{"formula": "paraelectric lithium metaniobate", "sg": "R-3c, no. 167", "xc": "PBEsol", "bulk modulus [GPa]": 152, "lab value": "LiNbO3 (R3c): bulk modulus = 112 GPa"}